Calculated properties

1. Pd9In2Sn (space group P-3m1): DFT-r2SCAN density of electronic states g(E) within roughly 0.4 eV on either side of the Fermi level 0.646 states/eV per atom, ω<sub>max</sub>(Γ) of the simulation cell 196.4 cm-1, Pd<sub>3</sub>Sn–Pd<sub>3</sub>In mixing energy (Pm-3m endmembers as reference) 0.615 meV per atom